r²SCAN run on ZrSiO4 (I41/amd), P on Si's site, net spin 0 μB at charge +1 and 1 μB at charge 0 (remark: one charge is never the lowest (negative U); from an extrapolated curve; such barriers missed their lab check, and real ones can be far lower) finished: classical capture barrier from the configuration-coordinate curves (electron capture at charge +1) = 0.02 eV, Marcus capture barrier (electron capture at charge +1) = 0.02 eV
r²SCAN run on diamond cubic Si (Fd-3m), Sb-C pair (Sb_{Si}–C_{Si}), μ_tot(q = +1) = 0 μB, μ_tot(q = 0) = 1 μB (remark: the pair isn't bound at some charges; such barriers missed their lab check, and real ones can be far lower) finished: classical capture barrier from the configuration-coordinate curves (hole capture at charge 0) = 0.04 eV
r²SCAN run on HfZrO4 (Pc), H-Sc pair (H_{i}–Sc_{Hf}), μ_tot(q = 0) = 0 μB, μ_tot(q = -1) = 1 μB (remark: one charge is never the lowest (negative U); one charge would lose its carrier to a band; the host also self-traps holes; from an extrapolated curve; such barriers missed their lab check, and real ones can be far lower) finished: classical capture barrier from the configuration-coordinate curves (hole capture at charge -1) = 2.11 eV
DD-r²SCAN run on 4H-SiC, Al replacing C, at the k site of C, total magnetic moment 2 μ_B for q = +3 and 1 μ_B for q = +2 (remark: the spin is unsure; the same atoms are lower as another defect; such barriers missed their lab check, and real ones can be far lower) finished: classical capture barrier from the configuration-coordinate curves (hole capture at charge +2) = 0.08 eV, Marcus capture barrier (hole capture at charge +2) = 0.06 eV
r²SCAN run on diamond-cubic Ge (Fd-3m), S-C pair (S_{Ge}–C_{Ge}), μ_tot(q = +1) = 1 μB, μ_tot(q = 0) = 0 μB (remark: such barriers missed their lab check, and real ones can be far lower) finished: classical capture barrier from the configuration-coordinate curves (electron capture at charge +1) = 0.27 eV, Marcus capture barrier (electron capture at charge +1) = 0.27 eV, Marcus capture barrier (hole capture at charge 0) = 0.00 eV
HISS run on monoclinic ZrO2, C replacing O, O site type: 3 × Zr at mean 2.09 Å, spin polarization 1 μB at q = +5 and 0 μB at q = +4, metastable minimum used for q = +4 (remark: it has rearranged away from the named sites; one charge is never the lowest (negative U); the host also self-traps holes; such barriers missed their lab check, and real ones can be far lower) finished: classical capture barrier from the configuration-coordinate curves (hole capture at charge +4) = 0.33 eV, Marcus capture barrier (hole capture at charge +4) = 0.24 eV
DD-r²SCAN run on wurtzite GaN, N-As pair (N_{i}–As_{N}), N↑ − N↓ equivalent to 0 μB at q = +1 and 1 μB at q = 0, higher-lying local minimum at q = +1 (remark: the pair isn't bound at some charges; such barriers missed their lab check, and real ones can be far lower) finished: classical capture barrier from the configuration-coordinate curves (electron capture at charge +1) = 1.17 eV, Marcus capture barrier (electron capture at charge +1) = 1.33 eV, classical capture barrier from the configuration-coordinate curves (hole capture at charge 0) = 0.85 eV, Marcus capture barrier (hole capture at charge 0) = 0.67 eV
HSE run on quartz (SiO2) (P3221), Li-S pair (Li_{i}–S_{O}), μ_tot(q = 0) = 1 μB, μ_tot(q = -1) = 0 μB (remark: one charge is never the lowest (negative U); the carrier changes its orbital on the way; such barriers missed their lab check, and real ones can be far lower) finished: classical capture barrier from the configuration-coordinate curves (electron capture at charge 0) = 0.06 eV, Marcus capture barrier (electron capture at charge 0) = 0.02 eV, Marcus capture barrier (hole capture at charge -1) = 1.47 eV
HISS run on bixbyite In2O3 (Ia-3), Ag on In's site, on the In site with 6 O neighbours at a mean 2.19 Å, net spin 0 μB at charge 0 and 1 μB at charge -1 (remark: such barriers missed their lab check, and real ones can be far lower) finished: classical capture barrier from the configuration-coordinate curves (electron capture at charge 0) = 0.00 eV, Marcus capture barrier (electron capture at charge 0) = 0.01 eV
r²SCAN run on α-Al2O3 (R-3c), Re on Al's site, net spin 3 μB at charge +1 and 2 μB at charge 0 (remark: from an extrapolated curve; such barriers missed their lab check, and real ones can be far lower) finished: classical capture barrier from the configuration-coordinate curves (electron capture at charge +1) = 1.05 eV
DD-r²SCAN run on c-BAs, Cr replacing B, μ_tot(q = 0) = 3 μB, μ_tot(q = -1) = 4 μB (remark: from an extrapolated curve; such barriers missed their lab check, and real ones can be far lower) finished: classical capture barrier from the configuration-coordinate curves (electron capture at charge 0) = 0.69 eV, classical capture barrier from the configuration-coordinate curves (hole capture at charge -1) = 2.00 eV
DD-r²SCAN run on monoclinic HfO2 (P21/c), Lu on Hf's site next to Lu on Hf's site, net spin 1 μB at charge -1 and 0 μB at charge -2, in a metastable form at charge -1 (remark: one charge is never the lowest (negative U); the pair isn't bound at some charges; the carrier changes its orbital on the way; the host also self-traps holes; from an extrapolated curve; such barriers missed their lab check, and real ones can be far lower) finished: classical capture barrier from the configuration-coordinate curves (hole capture at charge -2) = 0.00 eV, Marcus capture barrier (hole capture at charge -2) = 0.00 eV
HISS run on C (Fd-3m), Pt on C's site, net spin 0 μB at charge +2 and 1 μB at charge +1 (remark: such barriers missed their lab check, and real ones can be far lower) finished: classical capture barrier from the configuration-coordinate curves (hole capture at charge +1) = 1.37 eV, Marcus capture barrier (hole capture at charge +1) = 0.96 eV
HSE run on beta-Ga2O3, Ca replacing Ga, Ga site, CN = 6 (O), d_avg = 2.00 Å, M = 1 μB (q = 0), 0 μB (q = -1) (remark: such barriers missed their lab check, and real ones can be far lower) finished: classical capture barrier from the configuration-coordinate curves (electron capture at charge 0) = 0.76 eV
HSE run on monoclinic InGaZnO4 (P2/m), vacancy-Mg pair (V_{Zn}–Mg_{Zn}), ordered cations, spin moment of 1 μB in the -1 charge state and 0 μB in the -2 charge state (remark: one charge is never the lowest (negative U); the carrier changes its orbital on the way; such barriers missed their lab check, and real ones can be far lower) finished: classical capture barrier from the configuration-coordinate curves (electron capture at charge -1) = 0.04 eV, Marcus capture barrier (electron capture at charge -1) = 0.13 eV, Marcus capture barrier (hole capture at charge -2) = 0.00 eV
HSE run on cubic Y2O3 (Ia-3), N replacing O, μ_tot(q = +2) = 1 μB, μ_tot(q = +1) = 0 μB (remark: one charge is never the lowest (negative U); the spin is unsure; such barriers missed their lab check, and real ones can be far lower) finished: classical capture barrier from the configuration-coordinate curves (electron capture at charge +2) = 1.35 eV, Marcus capture barrier (electron capture at charge +2) = 0.99 eV
HSE run on zinc-blende GaSb, Ga vacancy, μ_tot(q = -2) = 1 μB, μ_tot(q = -3) = 0 μB (remark: from an extrapolated curve; such barriers missed their lab check, and real ones can be far lower) finished: classical capture barrier from the configuration-coordinate curves (hole capture at charge -3) = 0.87 eV
HISS run on rutile GeO2, O vacancy, μ_tot(q = +2) = 0 μB, μ_tot(q = +1) = 1 μB (remark: one charge is never the lowest (negative U); such barriers missed their lab check, and real ones can be far lower) finished: classical capture barrier from the configuration-coordinate curves (hole capture at charge +1) = 0.83 eV
r²SCAN run on HfSiO4 (I41/amd), Zn on Hf's site, net spin 1 μB at charge -1 and 0 μB at charge -2 (remark: one charge is never the lowest (negative U); less sure for a partly filled level; from an extrapolated curve; such barriers missed their lab check, and real ones can be far lower) finished: classical capture barrier from the configuration-coordinate curves (hole capture at charge -2) = 0.00 eV, Marcus capture barrier (hole capture at charge -2) = 0.00 eV
HISS run on tetragonal SrTiO3, Tc replacing Ti, μ_tot(q = 0) = 3 μB, μ_tot(q = -1) = 2 μB (remark: depends on the cell's size; may include a distortion of the host itself; such barriers missed their lab check, and real ones can be far lower) finished: classical capture barrier from the configuration-coordinate curves (electron capture at charge 0) = 0.10 eV
r²SCAN run on 2H-AlN, H-Ti pair (H_{i}–Ti_{Al}), μ_tot(q = 0) = 0 μB, μ_tot(q = -1) = 1 μB (remark: such barriers missed their lab check, and real ones can be far lower) finished: classical capture barrier from the configuration-coordinate curves (electron capture at charge 0) = 0.05 eV, Marcus capture barrier (electron capture at charge 0) = 0.05 eV
HSE run on zinc-blende GaP (F-43m), Hf replacing Ga, μ_tot(q = 0) = 1 μB, μ_tot(q = -1) = 2 μB (remark: such barriers missed their lab check, and real ones can be far lower) finished: classical capture barrier from the configuration-coordinate curves (electron capture at charge 0) = 0.02 eV, Marcus capture barrier (electron capture at charge 0) = 0.02 eV
HISS run on rock-salt MgO, Pb replacing Mg, μ_tot(q = +1) = 1 μB, μ_tot(q = 0) = 0 μB (remark: such barriers missed their lab check, and real ones can be far lower) finished: classical capture barrier from the configuration-coordinate curves (electron capture at charge +1) = 1.31 eV, Marcus capture barrier (electron capture at charge +1) = 1.47 eV, classical capture barrier from the configuration-coordinate curves (hole capture at charge 0) = 1.46 eV, Marcus capture barrier (hole capture at charge 0) = 1.11 eV
HSE run on zinc-blende BN, Fe replacing B, N↑ − N↓ equivalent to 4 μB at q = +1 and 5 μB at q = 0, higher-lying local minimum at q = +1 (remark: a lower electronic state was found; from an extrapolated curve; such barriers missed their lab check, and real ones can be far lower) finished: classical capture barrier from the configuration-coordinate curves (hole capture at charge 0) = 0.00 eV
DD-r²SCAN run on zinc-blende AlAs (F-43m), Al-on-As antisite defect, μ_tot(q = +1) = 3 μB, μ_tot(q = 0) = 2 μB (remark: the carrier changes its orbital on the way; from an extrapolated curve; such barriers missed their lab check, and real ones can be far lower) finished: classical capture barrier from the configuration-coordinate curves (electron capture at charge +1) = 0.92 eV, classical capture barrier from the configuration-coordinate curves (hole capture at charge 0) = 0.36 eV
r²SCAN run on Si2N2O (Cmc21), Mn on Si's site, net spin 4 μB at charge -1 and 5 μB at charge -2 (remark: from an extrapolated curve; such barriers missed their lab check, and real ones can be far lower) finished: classical capture barrier from the configuration-coordinate curves (hole capture at charge -2) = 1.61 eV